First-principles data

## monoclinic HfO2 (space group P21/c, no. 14), C-S pair (C_O–S_O), defect charge +4, O site with CN = 3, C1 point symmetry
RPBE at r2SCAN's lattice results
average distance between the defect C atom and 2 neighboring O atoms: 1.329 angstrom

## sapphire (Al2O3), C-C pair (C_Al–C_O), defect charge +3, C1 point symmetry
RPBE at r2SCAN's lattice results
remark: the structure may be metastable in r2SCAN
average distance to 2 neighbouring O atoms from the defect C whose closest O is nearer: 1.399 angstrom
mean C–O distance over 2 neighbors of the defect C with the longer nearest-O distance: 1.497 angstrom